Computed values

Ac<sub>3</sub>ThBi<sub>4</sub> [Pm-3m, no. 221] by PBEsol with the coupling to phonons, with spin-orbit coupling → electronic specific heat coefficient γ including spin-orbit coupling 9.25 mJ/(mol K²)